Q: What does HSE give for Mg_Nb^× in IrMgNbRu [F-43m, cubic] (32 atoms per supercell, pure elements as reference) (remark: doubtful: it includes the strain energy of another functional's geometry)?
A: The formation energy is 1.63 eV.

Q: What does r²SCAN give for K_i^× in As2W [C2/m, monoclinic] (As-rich limit, 36-atom supercell)?
A: The formation energy is 7.90 eV.

Q: What does r²SCAN give for Al2Ga3P4Sb (11-20) [R3m, rhombohedral] (7.9 Å thin film)?
A: The electron affinity is 4.10 eV.

Q: What does r²SCAN give for YCo5 [P6/mmm]?
A: The density of states within about 0.4 eV of the Fermi level is 1.042 states/eV per atom, the spin polarisation near the Fermi level is -73.18 % and the largest spin moment on one atom is 1.880 μB.
When it is measured, the ordered moment is 1.77 μB (CaCu5 type, for Co, 2c site, neutron diffraction).

Task: estimate the GGA-PBEsol result for CuMnSrTe3 (010) [P2_1/m, monoclinic] (6.2 Å thin film).
Answer: computed band gap 0.00 eV

Q: What does GGA-PBEsol give for AgAl3Ge2La3 (10-10) [P-62m, hexagonal] (12.6 Å thin film)?
A: The surface energy is 1.05 J/m2.

Q: What does r²SCAN give for Mn2SiTa (110) [Fm-3m, cubic] (8.2 Å thin film) (remark: doubtful: it includes the strain energy of another functional's geometry)?
A: The surface energy is 2.17 J/m2.

Task: estimate the r2SCAN+D4 result for Ba2O2S2Si (010) [P2_1/m, monoclinic] (12.1 Å thin film).
Answer: ionization potential 5.62 eV

Task: estimate the HSE result for N4W3Zr3 (100) [C2, monoclinic] (3.9 Å thin film) (remark: doubtful: it includes the strain energy of another functional's geometry).
Answer: surface energy 2.22 J/m2

Task: estimate the SevenNet-l3i5 (machine-learned potential) result for GaIn2N5Sc2 (010) [Immm, orthorhombic] (6.8 Å thin film).
Answer: surface energy 0.74 J/m2

Task: estimate the MACE-MPA-0 (machine-learned potential) result for Cs2CdGeO4 [I-4].
Answer: volume 20.6 Å³/atom

Q: What does GGA-PBEsol give for δ-Al3Ni2?
A: The density of states within about 0.4 eV of the Fermi level is 0.284 states/eV per atom.

Task: estimate the PET-OMat-S (machine-learned potential) result for V_Cu^× (next to 2 Cu, 4 Pt and 6 Zn) in Cu3Pt2Zn3 [Pmmm, orthorhombic] (32 atoms per supercell, pure elements as reference).
Answer: formation energy 0.82 eV

Task: estimate the HSEsol result for Al4MgY (10-10) [P-3m1, trigonal] (9.5 Å thin film).
Answer: computed band gap 0.00 eV

Task: estimate the GGA-PBEsol result for GeHfN2O (010) [Cc, monoclinic] (6.2 Å thin film) (remark: doubtful: the cells may differ in a second way, such as a distortion that only some of them made, so their differences needn't come from the stated change).
Answer: surface energy 1.26 J/m2

Q: What does GGA-PBEsol give for a thin (11-20)-oriented layer of PbTe (thickness ~11 Å, Hg replacing the outermost Pb atoms)?
A: The mean distance to the nearest neighbour is 2.994 Å, the height between the outermost atoms is 9.042 Å and the distance from a replaced site to the nearest atom of the rest of the film is 2.769 Å.